Within r2SCAN+rVV10, the etch step (*O)3Si(OH) + H2O(g) → (*O)2Si(OH)2 + *OH (H2O breaking the Si-O back bond) on α-cristobalite SiO2(101) with 4.9 single Si-OH groups per nm² (lateral cell area of 1.63 nm²) (remark: this method missed its lab check on barriers) is found to have an E(TS) − E(adsorbed state) of 1.67 eV, a TS energy relative to separated reactants of 0.95 eV and an E_a,rev of 0.65 eV.

Within RPBE//r2SCAN+rVV10, the etch step (*Ge)2(*GeCl)SiCl → the surface without it + SiCl2(g) (SiCl2 leaving, with its neighbour's Cl) on Cl-covered Si0.5Ge0.5(100) surface (2×1, 1 Cl on each dimer atom) (at the Si that starts bonded to Cl at 2.04, Ge at 2.38, Ge at 2.39 and Ge at 2.46 Å, whose 2.39 Å bond breaks, whose 2.38 Å bond breaks, whose 2.46 Å bond breaks, 1.22 nm² cell) (remark: r2SCAN+rVV10 missed its lab check on barriers; for the first to leave a perfect terrace; one random arrangement of the alloy) is found to have an E_a of 3.33 eV, a backward activation energy E_a,b (adsorbed products as reference) of 0.66 eV and a ΔE_overall (maximum of later-state minus earlier-state energy, incl. desorption) of 3.33 eV.